{"compound": "PbSO4", "space_group": "Pmn21", "experimental value": "PbSO4 (anglesite, Pnma): formation enthalpy = -919.94 kJ/mol, or -1.5891 eV/atom (298 K)", "method": "DFT (PBE)", "remark": "doubtful: it includes the strain energy of another functional's geometry", "enthalpy of formation [eV atom⁻¹]": -1.37}
{"compound": "hexagonal iron(II) selenide", "system": "biaxially strained by +1.5% in the (0001) plane, cell otherwise fixed", "method": "DFT (LDA)", "near-Fermi-level density of states (DOS, window half-width ≈ 0.2 eV) [states/eV per atom]": 1.194, "mean Fermi speed [10⁵ m/s]": 2.850, "spin polarisation in the vicinity of the Fermi level [%]": -44.65, "maximum site-projected spin moment [Bohr magnetons]": 2.200}
{"compound": "PdPtCo2O4", "space_group": "C2/m", "method": "PET-OMat-S (machine-learned potential)", "G_VRH [GPa]": 93.46, "Hill-averaged Young's modulus [GPa]": 240.4}
{"compound": "InSbSe2Te", "system": "sheet", "method": "DFT (LDA)", "work function [eV]": 5.66}
{"compound": "orthorhombic GaHgInTe4", "space_group": "Aem2, No. 39", "method": "hybrid DFT (HSE06)", "remark": "doubtful: it includes the strain energy of another functional's geometry", "configurational energy (I-4 ordering taken as zero) [meV/atom]": 18.71}
{"compound": "Li2Hf2O5", "space_group": "P4/mmm", "method": "revTPSS", "remark": "doubtful: it includes the strain energy of another functional's geometry", "enthalpy of formation [eV atom⁻¹]": -2.70}
{"compound": "monoclinic C4MoZr3", "space_group": "C2/m, No. 12", "system": "under uniaxial strain of +4.5% in the [001] direction, other dimensions fixed", "method": "DFT (PBE)", "near-Fermi-level density of states (DOS, window half-width ≈ 0.2 eV) [states/eV per atom]": 0.374, "strain-induced change in total energy [meV/atom]": 33.58, "uniaxial tensile stress (negative in compression) [GPa]": 18.47}
{"compound": "orthorhombic MnV3", "space_group": "Cmmm, No. 65", "system": "+1.2% uniaxial deformation along [001]", "method": "DFT (PBE)", "near-Fermi-level density of states (DOS, window half-width ≈ 0.2 eV) [states/eV per atom]": 0.992, "strain-induced change in total energy [meV/atom]": 1.113, "uniaxial tensile stress (negative in compression) [GPa]": 2.399}
{"compound": "WHfO4", "space_group": "Cmmm", "system": "+1.2% biaxial strain in the (001) plane", "method": "LAK", "near-Fermi-level density of states (DOS, window half-width ≈ 0.2 eV) [states/eV per atom]": 0.696}
{"compound": "ReRu2Si", "space_group": "Fm-3m", "method": "DFT (PBE)", "near-Fermi-level density of states (DOS, window half-width ≈ 0.2 eV) [states/eV per atom]": 1.362, "mean Fermi speed [10⁵ m/s]": 2.403, "spin polarisation in the vicinity of the Fermi level [%]": 35.62, "maximum site-projected spin moment [Bohr magnetons]": 0.481}
{"compound": "trigonal CWZr", "space_group": "P3m1, No. 156", "method": "SCAN", "average volume per atom [Å³/atom]": 14.3}
{"compound": "Ba2RuNbO6", "space_group": "P4/mmm", "system": "+2% uniaxial strain along [110]", "method": "CHGNet 0.3.0 (machine-learned potential)", "strain-induced change in total energy [meV/atom]": 2.150, "uniaxial tensile stress (negative in compression) [GPa]": 2.330}